Simulation summary

Fe3O4 in I41/amd, Ga substituting for Fe (4-fold site), 1 in 12 by PBE (remark: not the ground state) → largest local magnetic moment (spin contribution) 3.906 Bohr magnetons